DFT results

| Compound | Case | Functional | Remark | Result |
|---|---|---|---|---|
| p(2×2)-O on Ru(0001) at a quarter monolayer in hcp hollows | band of the antisymmetric C-H stretch of CH3 bonded to N (the lower in wavenumber of 2 such; 2 modes per cell) at the reacting site after the step SiMe3(NMe2) → SiMe3* + NMe2*, lateral cell size 1.0 nm² | r²SCAN+rVV10 | the product may have lower forms | average interatomic distance in the bonds that stretch 1.098 angstrom; longitudinal Cartesian force constant between the bonded atoms 28.6 eV/Å² |
| Si(100)-(2×1) with 0.5 ML OH and 0.5 ML H (one of each on every dimer, OH all on one side of the row) | band of the Hf-O stretch of O bonded to Hf and Si (mixed with the motion of the slab's own bonds; Si-O stretch of O bonded to Hf and Si; one mode per cell) at the reacting site before the step O-H* + O-HfCl3* → (O)2HfCl2* + HCl (earlier: HfCl4 binds at O-H and loses Cl as HCl), lateral cell size 1.2 nm² | r²SCAN+rVV10 | - | average interatomic distance in the bonds that stretch 1.922 angstrom; longitudinal Cartesian force constant between the bonded atoms 20.8 eV/Å²; assigned motion's contribution to the vibrational band 45 % |
| hydroxylated α-Al2O3(0001), with 15.3 bridging OH per nm² | band of the Al-O stretch of OH bonded to two Al (mixed with the symmetric Mo-F stretch of F bonded to Mo; 3 modes per cell) at the reacting site after the step O-H* + MoF6 → O-MoF5* + HF, 1.4 nm² cell | rev-vdW-DF2 | the product may have lower forms | average interatomic distance in the bonds that stretch 1.811 angstrom |
| β-Si3N4(0001) with 6.0 OH and 6.0 NH per nm² | band of the N-H stretch of weakly hydrogen-bonded NH bonded to two Si (one mode per cell) at the reacting site after the step O-H* + HfCl4 → O-HfCl3* + HCl, 1.5 nm² cell | HSE06-D3(BJ) | the product may have lower forms | average interatomic distance in the bonds that stretch 1.013 angstrom |